DFT results

H transfer from adsorbed SiH₃N(CH₃)₂ to the Si/Ti-terminated C54-TiSi₂(131) surface (unit cell with a < b < c) to give SiH₂N(CH₃)₂* and H* by harmonic transition-state theory on r²SCAN+rVV10//rev-vdW-DF2 (remark: the same calculation in rev-vdW-DF2 missed its lab check on barriers) → log10 kf(200 °C) in s⁻¹ 13.0, log10 kf(300 °C) in s⁻¹ 13.1, log10 kf(400 °C) in s⁻¹ 13.1, 300 °C reverse rate constant per site at unit coverages, log10(k/s⁻¹) 6.7, log10 of the reactive sticking coefficient at 300 °C 0.0
pristine β-Si₃N₄(0001), surface N atom (bonded to 2 Si, and to C of the adsorbate; 0.2 Å below the adsorbate-free surface's top heavy atom) beside reacted acetic acid (split into C2H3O (on N and Si) and OH (on Si)), surface concentration Γ = 0.67 nm⁻² by r²SCAN on r²SCAN+rVV10 geometries (remark: the surface is metastable, as it has a lower form; other products may be lower) → atoms-in-molecules (AIM) charge on N in the ground state -1.86 e, Bader charge on N in the core-hole state, including the charge of the hole -1.50 e